Calculated properties

transition-state theory on r2SCAN+rVV10 predicts that the reaction Hf(NMe2)4 → C8H23HfN4* + H* (by C-H scission; Hf(NMe2)4 = tetrakis(dimethylamido)hafnium) at a full inhibitor layer of (dimethylamino)dimethyl(3,3,3-trifluoropropyl)silane (bound by SiMe2(C2H4CF3)(NMe2) → SiC6H13NF3* + CH3*; 1.3 per nm²) on bare W(110) (1.48 nm² cell, gas at 10 Pa) (remark: not checked against measurements; an unconfirmed saddle; assumes that the H is carried off; the inhibitors move aside, over an unknown barrier; with estimated vibrations) has a log10 of the site-normalised net rate (s⁻¹) at 150 °C, parallel reactions not considered of 1.0, a log10 of the site-normalised net rate (s⁻¹) at 250 °C, parallel reactions not considered of -0.5 and a log10 of the site-normalised net rate (s⁻¹) at 350 °C, parallel reactions not considered of -1.5.